DFT results

Compound & Symmetry & Method & Remark & Electron-phonon coupling constant λ \\
\hline
Y$_{2}$LuInO & P4/mmm, no. 123 & r2SCAN & doubtful & 0.657 \\